DFT results

Calculations on CsVO(PO4) (P212121) with r²SCAN+U yield a hole effective mass along [010] of 32 m₀ and a m_h* (∥ c) of 47 m₀.